With MACE-MPA-0 (machine-learned potential), we obtain for La2ZnPtO6 in R-3 a volume of 12.9 Å³/atom.